First-principles data

Q: What does r2SCAN give for the nitrogen vacancy with an added hydrogen atom near the interface of Si3N4 deposited on the polar faces of GaN (GaN(000-1)/a-Si3N4, N face, interface 2, distance 1.4 Å into a-Si3N4) (remark: one site in one model; a metastable level in HSE06; the passivant doesn't stay bonded at the defect; the same calculation in HSE06 missed its lab check)?
A: The transition level above valence band of GaN (+1/0) is 0.48 eV.

Q: What does r2SCAN+rVV10 give for the band of the umbrella of CH3 bonded to Si (3 modes per cell) at the reacting site before the step O-SiMe3* + MgCp2 → O-Mg(C5H5)* + Si(C5H5)Me3 (earlier: SiMe3(NMe2) binds at O-H and loses NMe2 as HNMe2) on α-cristobalite SiO2(101) surface with 4.9 single silanol groups per nm² (computational cell 1.6 nm² in area) (remark: such values missed their lab check in r2SCAN+rVV10)?
A: The harmonic wavenumber of the band's lowest mode is 1268 cm-1 and the harmonic wavenumber of the band's highest mode is 1279 cm-1.

Q: What does RPBE//r2SCAN+rVV10 give for the etch step (*Ge)2(*GeF)GeF + HCl(g) → (*Ge)2GeClF + *GeHF (HCl breaking the Ge-Ge dimer bond) on Ge(100)-2×1 with the dangling bond of every dimer atom saturated by one F (simulation box with 1.28 nm² in-plane area) (remark: not checked against measurements)?
A: The adsorption energy before reaction (negative if bound) is 0.11 eV and the reaction energy (from the separated reactants to the product) is -0.19 eV.

Q: What does HSE06 give for Ru on Ti's site in tetragonal SrTiO3 [I4/mcm] (charge -1, spin 1/2, about C4h symmetry, nucleus: Ru with 6 O at 1.99 to 2.03 Å, part of the defect and with the most spin) (remark: not checked against measurements; some of the distortion may be the host's own)?
A: The quadrupole coupling eQVzz/h of ¹⁰¹Ru is -172 MHz and the field-gradient asymmetry η is 0.00.

Task: estimate the PBEsol ΔSCF on r2SCAN geometries result for the Zn_Ga–Se_As center in zinc-blende gallium(III) arsenide (charge 0, atom: Zn with 3 As at 2.42 Å and 1 Se at 2.58 Å, part of the defect) (remark: such values missed their lab check, which had only other elements; one k-point can split like atoms by about 0.3 eV).
Answer: core-level Zn 2p binding-energy shift (relative to Zn on Ga's site at charge -1) 0.45 eV

Q: What does DD-PBE0 on HSE06 geometries give for the V_Mg–Li_Mg center in periclase (magnesia) (charge 0, spin 1/2, about C2v symmetry, nucleus: O with 1 O at 1.33 Å, 1 Li at 2.07 Å and 2 Mg at 2.32 Å, with the most spin, mean of 2 alike)?
A: The isotropic ¹⁷O hyperfine coupling a is -54.0 MHz, the axial ¹⁷O hyperfine coupling b (A∥ = a + 2b) is -85.3 MHz and the net spin on the atom (in its Voronoi cell) is 0.478 electrons.

Q: What does r2SCAN give for Cd on V's site in V2AlC [P63/mmc]?
A: The magnetic moment of Cd is 0 μB, the relaxation volume is 9.1 Å³, the shortest Cd-C distance is 2.35 Å, the shortest Cd-Al distance is 2.61 Å and the shortest Cd-V distance is 2.91 Å.

Task: estimate the CCSD(T)//ωB97X-D3(BJ) result for the bimolecular oxidative-addition reaction between Rh(CH2CHCH2)(CO)2(g) and N2H4(g) producing Rh(CH2CHCH2)(NH2)2(CO)2(g) (remark: the same calculation in ωB97M-V missed its lab check on activation energies; spin-contaminated; its basis overbinds saddles with such heavy atoms, so the barrier is probably too low).
Answer: activation enthalpy at 298 K (from separated reactants, singlet path) 171.0 kJ/mol

Q: What does r2SCAN+rVV10 give for the etch step (*N)(*O)2SiF + HF(g) → (*N)(*O)SiF2 + *OH (HF breaking the Si-O back bond) on a-Si2N2O (1.7 NH2 nm⁻², 3.4 OH nm⁻², 3.4 NH nm⁻²) (Si with F at 1.59 Å, O at 1.62 and 1.62 Å and N at 1.70 Å in the initial state, 1.62 Å bond ruptured, 1.18 nm² per cell) (remark: not checked against measurements; one patch of a glass that a learned potential made; one site of one small amorphous model; the surface is metastable, as it has a lower form)?
A: The adsorption energy before reaction (negative if bound) is -0.83 eV and the reaction energy (from the separated reactants to the product, at the best site found) is -0.51 eV.

Q: What does r2SCAN+rVV10//rev-vdW-DF2 give for RuF5(ads) → RuF4(ads) + F(ads) on Ru(0001) at a F precoverage of 11.8 nm⁻² (slab area 1.02 × 10⁻¹⁴ cm² per cell) (remark: the same calculation in rev-vdW-DF2 missed its lab check on clean surfaces' barriers; an adsorbed state may be short-lived; the barrier may be too high, as the path starts above the reactants' lowest state)?
A: The activation barrier from the adsorbed reactant is 0.80 eV.

Task: estimate the TASK result for an interstitial H atom near the interface of a SiO2 layer on Ge(001) (0.4 Å from interface 2 in a-SiO2, bonded to 1 O for q = +1 and to 1 O for q = -1) (remark: one site in one model; includes a wider rearrangement of the stack; its rebonding leaves an atom further out short of a bond; the H stays a proton, with its electrons on the stack's own atoms; its depth differs with its charge; the same calculation in HSE06 missed its lab check).
Answer: transition level above valence band of Ge (+1/-1) 0.33 eV

Task: estimate the r2SCAN result for P migration by the interstitial mechanism in RhSi [Pnma] (at rest P takes a site of Si and pushes that atom out, at the highest saddle for diffusion in three dimensions, P next to 4 Si and 6 Rh, host Si displaced off the lattice sites).
Answer: shortest P-Si distance 2.23 Å, shortest P-Rh distance 2.36 Å and distance of P from the nearest ideal Si site (a vacated one) 1.62 Å

Task: estimate the r2SCAN result for B_i in TiAlN2 [I4_1/amd] (lowest-energy site, B coordinated by 3 N and 1 Al).
Answer: Bader charge of B 1.40 e and Bader volume of B 3.1 Å³

Q: What does HSE06 give for the Au_Si–Al_Si center in silicon-I (charge 0, spin 1, about C3v symmetry, nucleus: Si with 3 Si at 2.34 to 2.37 Å and 1 Al at 2.43 Å, 4.05 Å from the atom with the most spin, mean of 3 alike) (remark: the ground state is unsure)?
A: The net spin on the atom (in its Voronoi cell) is 0.033 electrons, the net s spin on the atom (in its PAW sphere) is 0.002 electrons and the net p spin on the atom (in its PAW sphere) is 0.015 electrons.

Task: estimate the HSE06 on r2SCAN geometries result for an O atom (bonded to 4 In; 3.91 Å from the defect) at interstitial H (charge +1; as a hydroxyl; nearest metals In at 2.4 Å, In at 2.4 Å, In at 2.5 Å, In at 2.7 Å and In at 3.5 Å) in non-crystalline In2O3 (remark: such values missed their lab check; a learned potential made the glass; the structure isn't a minimum in HSE06).
Answer: quadrupole coupling C_Q of ¹⁷O -1.59 MHz

Task: estimate the harmonic transition-state theory on RPBE//rev-vdW-DF2 result for the elementary step CH3OH* → CH3O* + H* on PF3-covered Mo(110) with 3.6 preadsorbed PF3 per nm² (slab area 1.12 × 10⁻¹⁴ cm² per cell).
Answer: log10 of the forward rate constant in s⁻¹ (200 °C) 10.6, log10 of the forward rate constant in s⁻¹ (300 °C) 11.1, log10 of the forward rate constant in s⁻¹ (400 °C) 11.4 and log10 of the backward rate constant in s⁻¹ (300 °C, per site at unit coverages) -0.3